Computed values

Compound  Symmetry  Case  Functional  WF [eV]
ScAsTe (010)  Pnma  5.8 Å thin film  r2SCAN  4.7
WZnN2 (11-20)  P63/mmc  7.2 Å thin film  LDA  4.2